Computed values

formula; space group; case; method; remark; result
FeNi2InC; P4/mmm; neutral In-on-Fe antisite, 30-atom cell; PBEsol; not the ground state; "electronic density of states near the Fermi level (within about 0.4 eV) 0.554 states/eV per atom; spin polarization around the Fermi energy -7.38 %; net magnetic moment of the simulation cell (spin only) 5.563 μ_B; largest local magnetic moment (spin contribution) 1.128 μ_B"
In4PAs3; Pmn21; neutral As vacancy (site 1 of 3), 32-atom cell; HSE06; -; "theoretical widest DOS gap near the Fermi level E_F 0.280 eV; theoretical ε(lowest unoccupied) − ε(highest occupied) 0.000 eV"
W₄SnS₁₀ (tungsten tin sulfide); Cm, #8; -; PET-OMat-S+D3(BJ) (machine-learned potential); -; E_f -0.72 eV/atom
TiSn₂Pt₂Se₁₀ (titanium tin platinum selenide); P3m1, #156; niobium atom occupying a platinum lattice site (NbPt) (site 1 of 2), 1 of 6 replaced; rVV10; doubtful; net magnetic moment of the simulation cell (spin only) 0.943 μ_B
La3NPBi; P21/m; neutral P vacancy, 24-atom cell, from the pure elements; r2SCAN; -; energy of formation 4.07 eV
NaBe₄As₃ (sodium beryllium arsenide); P4/mmm, #123; -; r2SCAN; -; "length of lattice vector a 3.722 Å; cell parameter along the c axis 9.442 Å"
intermetallic BaAuSn (112̄0) surface; P6̄m2, #187; 7.3 Å slab; WC; -; electronic density of states near the Fermi level (within about 0.2 eV) 0.654 states/eV per atom
Hf₃Pt₄Si₄ (hafnium platinum silicide); C2/m, #12; germanium atom occupying a silicon lattice site (GeSi) (next to 3 Hf and 6 Pt), 1 of 12 replaced; BEEF-vdW; doubtful: it includes the strain energy of another functional's geometry; ΔE_sub 0.79 eV
intermetallic HfTiV₂Mo₈; Pmm2, #25; -; PBEsol; -; "electronic density of states near the Fermi level (within about 0.4 eV) 1.001 states/eV per atom; formation energy referenced to the P4̄m2 phases of TiV₃Mo₈ and Hf₃TiMo₈ 3.683 meV/atom"
CrMoF₆ (chromium molybdenum fluoride); R3̄, #148; neutral molybdenum on the chromium site (MoCr), 32 atoms/cell; r2SCANh; doubtful: the run may have ended in a false, metastable or unconverged electronic or spin state; "theoretical widest DOS gap near the Fermi level E_F 1.915 eV; theoretical ε(lowest unoccupied) − ε(highest occupied) 1.915 eV; net magnetic moment of the simulation cell (spin only) 22 μ_B"
ScInGaN₃ (scandium indium gallium nitride); C2, #5; neutral scandium on the indium site (ScIn) (site 1 of 2), 36-atom supercell, referenced to the pure elements; AM05; doubtful: it includes the strain energy of another functional's geometry; energy of formation -4.25 eV
intermetallic Sc₂RuZn₄ (100) surface; P4/nmm, #129; 16.7 Å slab; HSE06; doubtful: it includes the strain energy of another functional's geometry; γ_surf 1.46 J/m2
HfS2; Fd-3m; -; r2SCAN; -; atomic volume 23.1 A^3/atom
intermetallic Fe₂Co₃Pt; P3̄m1, #164; neutral cobalt-site vacancy (VCo) (14-fold site), 36 atoms/cell; PBEsol; -; "electronic density of states near the Fermi level (within about 0.4 eV) 0.968 states/eV per atom; spin polarization around the Fermi energy -44.50 %; net magnetic moment of the simulation cell (spin only) 62.74 μ_B; largest local magnetic moment (spin contribution) 2.751 μ_B"
Hf₆In₂N (hafnium indium nitride); P3̄m1, #164; (0001) face, 5.1 Å slab; PBEsol; -; vacuum work function 4.30 eV
Pt₆Al₅In₃Si (platinum aluminum indium silicide); R3, #146; -; LDA; doubtful: it includes the strain energy of another functional's geometry; E_f -0.74 eV/atom
AlIn2Ga3PAs5; R3; -; LDA; doubtful: it includes the strain energy of another functional's geometry; formation energy referenced to the R3 phases of In₃Ga₃PAs₅ and Al₃Ga₃PAs₅ -1.242 meV/atom
IrAsTe; P213; (001) surface, 9.2 Å film; mBEEF; -; E_vac − E_VBM 5.12 eV
Sc5PtAu4; P4/mmm; -; r2SCAN; -; electronic density of states near the Fermi level (within about 0.4 eV) 0.712 states/eV per atom
ZrSe₂ (zirconium selenide); C2/m, #12; -; PBEsol; -; bulk modulus K 87 GPa
intermetallic NbIr; -; (001)-cut slab, ≈10 Å thick, Nb → V substitution at the outermost Nb sites; HSE06; -; electronic density of states near the Fermi level (within about 0.2 eV) 0.514 states/eV per atom
Ca₂PtO₄ (calcium platinum oxide); Pbam, #55; (100) face, 14.3 Å slab; SCAN+rVV10; -; EA 3.79 eV
Li2PtAl; F-43m; -; r2SCAN; -; "electronic density of states near the Fermi level (within about 0.2 eV) 0.324 states/eV per atom; Fermi-surface average of v_F 9.090 10⁵ m/s"
CuGa₂Ir₂NiTi₂; P4̄m2, #115; -; GAM; -; electronic density of states near the Fermi level (within about 0.4 eV) 0.756 states/eV per atom
intermetallic VAu; P2₁/m, #11; -; HSEsol+SOC; -; theoretical E_g 0.00 eV
Ga₂S₄Sb (100) surface; I4/m, #87; 10.8 Å slab; AM05; -; vacuum work function 5.42 eV
clinopyroxene CaGe₂O₆Zn (001) surface; -; 10.5 Å slab; HSE06; -; theoretical E_g 4.29 eV
Ni₃Ge₂ (nickel germanide); P2/c, #13; -; r2SCAN; -; electronic density of states near the Fermi level (within about 0.4 eV) 0.479 states/eV per atom
intermetallic TiCrAl₆; P4/mmm, #123; -; HISS; -; "electronic density of states near the Fermi level (within about 0.4 eV) 0.251 states/eV per atom; spin polarization around the Fermi energy -29.53 %; largest local magnetic moment (spin contribution) 3.404 μ_B"
Cd₆SeTe₅; I222, #23; -; HSE06; doubtful: it includes the strain energy of another functional's geometry; formation energy referenced to the P3121 phases of CdTe and CdSe 6.041 meV/atom
beta-O₈U₃; -; -; HSE06; -; "theoretical ε(lowest unoccupied) − ε(highest occupied) 2.224 eV; largest local magnetic moment (spin contribution) 0.868 μ_B"
Cu₃Sn; P6₃/mmc, #194; Re incorporated on the Sn sublattice, substitution level 1/6; HSE06; -; electronic density of states near the Fermi level (within about 0.4 eV) 0.295 states/eV per atom